First-principles data

At the MACE-MPA-0 (machine-learned potential) level, Mg₃HfTi₂Ag₆ in Cmmm, No. 65 shows a compression modulus of 81 GPa.
According to rVV10, CClN in R3m, No. 160 has a compression modulus of 12 GPa.
According to r2SCAN meta-GGA, Sc₃Ag₂ in I4/mmm, No. 139 has a compression modulus of 73 GPa.
According to PET-MAD-S 1.6 (machine-learned potential), W₂Nb₂C₃ in C2/m, No. 12 has a compression modulus of 270 GPa.
At the HSE06+D3(BJ) level, C₁₄H₄Cl₆N₄ in P1̄, No. 2 shows a compression modulus of 12 GPa.
According to r2SCAN meta-GGA, Sn₃CuPd₂ in R3̄c, No. 167 has a compression modulus of 109 GPa.
At the PET-OMat-S (machine-learned potential) level, Ti₂CrIr₂NiIn₂ in P4̄m2, No. 115 shows a compression modulus of 127 GPa.
At the r2SCAN meta-GGA level, BeCo2Si in P4/mmm shows a compression modulus of 240 GPa.